Simulation summary

| formula | space group | theory | E_form [eV/atom] |
|---|---|---|---|
| CaNi4CuSi3 | Cmcm, no. 63 | r²SCAN | -0.53 |